DFT results

## Au3Sn2 (Fdd2, no. 43)
PET-OMat-S (machine-learned potential) results
enthalpy of formation: -0.1 eV atom⁻¹

## TiCrC (P-62m), B substituting for C (9-fold site), 1 in 9
PBEsol+DMFT results
largest local d moment surviving at long times in the paramagnet: 0.716 μB
largest instantaneous d-shell moment m_inst: 2.041 μB

## Fe3Ge (Pm-3n, no. 223), neutral Fe-on-Ge antisite defect, supercell of 32 atoms
PBEsol+DMFT results
largest local d moment surviving at long times in the paramagnet: 1.764 μB
largest instantaneous d-shell moment m_inst: 2.347 μB

## Al2Se5 (C2/m, no. 12), two-dimensional structure, 4-layer slab
LDA results
ionisation energy: 5.4 eV

## La10Sn4O3 (I4/mmm), Bi substituting for Sn (9-fold site), 1 in 8
BEEF-vdW results
DOS within ~0.4 eV of EF: 0.990 states/eV per atom

## cubic FeO3Sr, Fe-site Sb, 1/7 substitution
PBEsol results
substitutional energy: -0.1 eV

## In8Mg(001) surface (I4/mmm, no. 139), 4.9 Å thick layer
PBEsol results
WF: 4.2 eV

## calcite-type BO3Ti, neutral N interstitial, pure-element reservoirs, 40-atom supercell
r2SCAN results
remark: doubtful: the reference from which the result counts may be unsound
ΔEf: 1.4 eV